Calculated properties

[HSEsol] Nb2PtS4Se2 (C2/m): theoretical bandgap energy = 0.00 eV
[DFT (PBEsol)] Zn2Au2Ba3P4 (P-3m1), Ga_{Zn}, 1 out of 8: near-Fermi-level density of states (DOS, window half-width ≈ 0.4 eV) = 0.248 states/eV per atom
[hybrid DFT (HSE06)] Nb2Ta2As3P5 (P1) (remark: doubtful: it includes the strain energy of another functional's geometry): formation energy referenced to the Cm phases of TaNbAs4 and TaNbP4 = 14.32 meV atom⁻¹
[OFR2] Cu10MgSr (Pmmm), V_{Cu}^× (site 4 of 5), relative to the pure elements, supercell of 24 atoms (remark: doubtful: it includes the strain energy of another functional's geometry): defect formation energy = 0.67 eV